Calculated properties

Q: What does MS-B86bl give for Ir2CuAl (P4mm)?
A: The formation energy is -0.20 eV/atom.

Q: What does HSE06 hybrid DFT give for intermetallic HfMoGa (Imma, orthorhombic)?
A: The formation energy is -0.36 eV/atom.

Q: What does DFT (PBEsol) give for intermetallic Y₂Ag₃AuIn₂ (P-4m2, tetragonal)?
A: The formation energy is -0.51 eV/atom.

Q: What does HSE06 hybrid DFT give for LaNiCuSi2 (I-4m2)?
A: The formation energy is -0.70 eV/atom.